Computed values

When LaCuAgZn3 (P-6m2, no. 187) is calculated with r²SCAN, the La 5d contribution to N(EF) in states per eV per La atom is 1.15, the La 4f contribution to N(EF) in states per eV per La atom is 0.12, the Cu 3d contribution to N(EF) in states per eV per Cu atom is 0.090, the Ag 4d contribution to N(EF) in states per eV per Ag atom is 0.051 and the Zn 3d contribution to N(EF) in states per eV per Zn atom is 0.008.